According to r2SCAN+rVV10, a free-standing (001) film of 2 cation layers cut from monoclinic (P21/c) HfO2 (with 2 × (O replaced by 2 F) on each face per 26 Å² cell) (remark: not checked against measurements) has a surface stress along the cell's 5.09 Å edge (positive if tensile) of -0.47 N/m, a surface stress perpendicular to the cell's 5.09 Å edge (positive if tensile) of 1.03 N/m and a magnitude of the shear surface stress along the cell's 5.09 Å edge of 0.18 N/m.